Calculated properties

- SrCaNI in P-3m1: r2SCAN+SOC mean electron effective mass 0.70 electron masses
- Li₂Mg₂SbP in P4mm: r2SCAN meta-GGA (remark: doubtful) mean electron effective mass 0.45 electron masses
- Cu₂InAlS₂Se₂ in P1: r2SCAN+SOC mean electron effective mass 0.15 electron masses
- MgGa₂S₂Te₂ in C2: HSE06 hybrid DFT mean electron effective mass 0.25 electron masses
- SrZrF6 in Fm-3m: optB88-vdW (remark: doubtful) mean electron effective mass 3.63 electron masses
- CaGaAlTe₄ (calcium gallium aluminum telluride) in P4/nbm: r2SCAN meta-GGA mean electron effective mass 0.26 electron masses
- Ge₇Si₃ in R3m: GFN1-xTB (tight binding) (remark: doubtful: the gap is so narrow that the bands may be inverted) mean electron effective mass 0.32 electron masses
- SnHfSi₂O₇ in C2: r2SCAN meta-GGA mean electron effective mass 1.13 electron masses
- BiAuTe₂ (bismuth gold telluride) in R-3m: BLYP (remark: doubtful) mean electron effective mass 0.23 electron masses
- Mg₂TaN₃ (magnesium tantalum nitride) in C2/m: r2SCAN meta-GGA mean electron effective mass 0.41 electron masses
- Pb2SnSTe2 in P3m1: DFT-LDA (remark: doubtful: the gap is so narrow that the bands may be inverted) mean electron effective mass 0.17 electron masses
- RbYIn2Br6 in R3: r2SCAN meta-GGA mean electron effective mass 1.88 electron masses
- Ba2LaBiO6 in R-3: DFT (PBEsol) mean electron effective mass 0.53 electron masses
- NaAg₃ZrSe₄ (sodium silver zirconium selenide) in P-43m: WC mean electron effective mass 0.25 electron masses
- Ag₂HgGeS₂Se₂ in C2: MS1 (remark: doubtful: the gap is so narrow that the bands may be inverted) mean electron effective mass 0.06 electron masses
- RbCl₃ (rubidium chloride) in R-3m: DFT (PBEsol) mean electron effective mass 1.52 electron masses